First-principles data

molybdenum nitride MoN [P6₃/mmc], +1.2% biaxial strain in the (11-20) plane / PBEsol / near-Fermi-level density of states (DOS, window half-width ≈ 0.2 eV): 0.387 states/eV per atom / total energy per atom referenced to zero strain: 7.064 meV per atom / mean biaxial stress (tension positive): 9.411 GPa
TiRuAu2 [P4/mmm] / LDA (VWN) / near-Fermi-level density of states (DOS, window half-width ≈ 0.2 eV): 0.432 states/eV per atom / Fermi-surface average of vF: 2.221 10⁵ m/s
tungsten niobium vanadium carbide WNb₂VC₄ [Pmm2] / r2SCAN-L / near-Fermi-level density of states (DOS, window half-width ≈ 0.2 eV): 0.778 states/eV per atom
Mg-Y-Pd-Rh compound MgYPdRh [F4̄3m] / PBEsol (remark: doubtful: the average over energy may be far from the value at the Fermi level itself, and can even change the other way) / near-Fermi-level density of states (DOS, window half-width ≈ 0.2 eV): 0.479 states/eV per atom
La-Ir-Al compound LaIr₅Al₂ [I4/mmm], on the lattice of LaPt5Al2 / SCAN / near-Fermi-level density of states (DOS, window half-width ≈ 0.2 eV): 0.689 states/eV per atom
InGa₄AsBi₄ [R3m] / r2SCAN+D3(BJ) / near-Fermi-level density of states (DOS, window half-width ≈ 0.2 eV): 0.107 states/eV per atom
MgZr₃Ir₂NiAl₂ [Amm2] / HSE06 (remark: doubtful: it relaxed to a cell whose proportions differ from the given one's by over 8%) / near-Fermi-level density of states (DOS, window half-width ≈ 0.2 eV): 0.444 states/eV per atom
Ca2CdIn [P4/mmm] / rev-vdW-DF2 / near-Fermi-level density of states (DOS, window half-width ≈ 0.2 eV): 0.559 states/eV per atom / Fermi-surface average of vF: 5.812 10⁵ m/s
barium gold indium silicide BaAuIn₂Si [I4mm] / MS-PBEl / near-Fermi-level density of states (DOS, window half-width ≈ 0.2 eV): 0.334 states/eV per atom
InCuSb [F-43m], on the lattice of AgCuSb / PBEsol (remark: doubtful) / near-Fermi-level density of states (DOS, window half-width ≈ 0.2 eV): 0.386 states/eV per atom / Fermi-surface average of vF: 10.23 10⁵ m/s
Ti-Nb-Mo-Ir compound TiNbMoIr [F4̄3m] / PBEsol+SOC / near-Fermi-level density of states (DOS, window half-width ≈ 0.2 eV): 0.387 states/eV per atom
Mo₄InC₂As [P6̄m2] / PBEsol / near-Fermi-level density of states (DOS, window half-width ≈ 0.2 eV): 0.589 states/eV per atom / VRH shear modulus G: 80.28 GPa / Young's modulus E in the Hill approximation: 213.0 GPa / stiffness matrix element C11: 297.9 GPa / stiffness matrix element C12: 118.2 GPa / stiffness matrix element C13: 175.2 GPa
hafnium cobalt nickel silicide HfCoNiSi₃ [R3m], +0.5% biaxial strain in the (0001) plane / TM / near-Fermi-level density of states (DOS, window half-width ≈ 0.2 eV): 0.351 states/eV per atom / total energy per atom referenced to zero strain: 0.550 meV per atom / mean biaxial stress (tension positive): 1.336 GPa
Ta-Rh-Ni-Cu compound TaRhNiCu [I4̄m2] / PBEsol+SOC / near-Fermi-level density of states (DOS, window half-width ≈ 0.2 eV): 0.458 states/eV per atom
cesium silver fluoride CsAgF₅ [C2/m] / MS1 / near-Fermi-level density of states (DOS, window half-width ≈ 0.2 eV): 0.074 states/eV per atom
niobium molybdenum sulfide NbMoS₄ [Amm2] / HSE06+D3(BJ) / near-Fermi-level density of states (DOS, window half-width ≈ 0.2 eV): 0.299 states/eV per atom